Calculated properties

compound & space group & method & remark & surface energy per unit area [J/m2] \\
\hline
BaInGeH (01-11) & #156 & r2SCAN+rVV10 & may be polar & 0.92 \\